Simulation summary

crystal & system & functional & remark & Cl 2p3/2 core-level shift vs. the mean of the 5 Cl atoms bonded to Ta in gas-phase TaCl5 [eV] \\
\hline
hydroxylated monoclinic HfO2(001) surface (7.6 bridging OH/nm²) & Cl atom (in Cl4Ta; bonded to Ta; accepting an H bond from O) of the adsorbed product of the step O-H* + TaCl5 → O-TaCl4* + HCl, coverage 0.95 per nm² & HSE06 ΔSCF on r2SCAN+rVV10 geometries & not checked against measurements; the product may have lower forms & -2.73 \\